Computed values

According to DFT (r2SCAN), Nb8PdGe2Sb4 in I-42m has a mean interband ε2 from 800 to 2500 nm of 31.
According to r2SCAN+rVV10, K2TlNpBr6 in P21/c has an electron density of states mass of 15 m_e, an effective density of conduction states at 300 K of 1.5e+21 per cm³, a distance to the next conduction band of its spin of 0.00 eV, a distance to the conduction bottom of the other spin of 0.76 eV, a hole mass of 18 m_e and a hole density of states mass of 7.5 m_e.